Calculated properties

Task: estimate the r2SCAN result for Sr3Ni4Al2 (#12).
Answer: bulk modulus K 47 GPa

Task: estimate the r2SCAN+rVV10 result for Sr5Sb3F (#140).
Answer: bulk modulus K 37 GPa

Task: estimate the r2SCAN+rVV10 result for La5GeSe4 (#87).
Answer: bulk modulus K 72 GPa

Task: estimate the r2SCAN result for Mg4PdGa2 (Cmmm).
Answer: bulk modulus K 64 GPa

Task: estimate the r2SCAN result for NbPt6Al (#123).
Answer: bulk modulus K 256 GPa

In experiments on IrTe2 (P-3m1), the bulk modulus is 132 GPa.
Task: estimate the r2SCAN+rVV10 result for triclinic IrTe2 (#2).
Answer: bulk modulus K 62 GPa

Q: What does r2SCAN give for TmCuSn (#194)?
A: The bulk modulus K is 85 GPa.

Q: What does r2SCAN give for Sc4Co3Al16 (#123)?
A: The bulk modulus K is 106 GPa.

Q: What does r2SCAN give for Sc4CO (#74)?
A: The bulk modulus K is 102 GPa.

Task: estimate the r2SCAN+rVV10 result for Ta2NbSe2S4 (Cm).
Answer: bulk modulus K 49 GPa

Task: estimate the r2SCAN+U result for Rb3NiF7 (P4/mbm).
Answer: bulk modulus K 31 GPa

Q: What does r2SCAN give for BaRh2Cu (#166)?
A: The bulk modulus K is 82 GPa.